Computed values

At the DFT (PBE) level, Ti3CN2 in #11 shows a shortest interatomic distance of 2.113 Å.
At the vdW-DF-C09 level, a neutral W vacancy (VW) in ordered W0.5Mo0.5OS in #187 (24-atom cell, μ_i = μ_i(pure element)) (remark: doubtful: it includes the strain energy of another functional's geometry) shows an E_form of 5.66 eV.
At the MACE-MPA-0+D3(BJ) (machine-learned potential) level, the (0001) face of α-quartz GeO2 (9.5 Å thick film) shows a surface energy γ of 0.82 J m-2.
According to LAK, the (0 1 0) face of GeC5Si2 in #8 (7.5 Å thick film) (remark: doubtful: it includes the strain energy of another functional's geometry) has a surface energy γ of 2.55 J m-2.
According to DFT (PBE), the (010) surface of SiGeO4 in Cmmm (12.4 Å film) has an average nearest-neighbour interatomic distance of 1.818 Å, a film thickness (nucleus to nucleus) of 11.77 Å and a shortest interatomic distance of 1.716 Å.
At the DFT (PBEsol) level, the (110) surface of ScAg2Al in Fm-3m (4.6 Å film) shows a work function of 3.99 eV.
At the r2SCAN meta-GGA level, BaPbNb2O6 in #123 shows an average DOS within approximately ±0.4 eV of the Fermi level of 0.277 states/eV per atom.
When TiO2 (rutile, P42/mnm) is measured, the electron affinity is 3.9 eV (approximate). At the DFT-LDA level, the (1 0 0) face of TiO2-II (6.9 Å thick film) shows an electron affinity χ of 5.45 eV.
According to r2SCAN meta-GGA, the (11-20) face of ordered Mg0.5Zn0.5O in #160 (9.8 Å thick film) has an electron affinity χ of 3.45 eV.
According to r2SCAN meta-GGA, Al substituting for Si in K2PbSiTe4 in C2/m (25% Al) has an average DOS within approximately ±0.4 eV of the Fermi level of 0.405 states/eV per atom.
In experiments on bulk ZnS (sphalerite, F-43m), the band gap is 3.54 eV (298 K). According to DFT (PBEsol), the (0 0 1) face of ZnS in #136 (3.8 Å thick film) has a theoretical minimum direct energy gap of 3.370 eV.
At the HSE06@PBE level, SnPtS4 in #12 shows a theoretical minimum direct energy gap of 1.977 eV.